Calculated properties

- amorphous In-Zn oxide (In:Zn = 1:2), O atom (bonded to 2 In and 2 Zn at 1.93 to 2.30 Å) (the higher in coupling of 2 such), defect-free, quenched sample 4: HSE06 on r²SCAN geometries (remark: such values missed their lab check; a learned potential made the glass) C_Q(¹⁷O) 3.52 MHz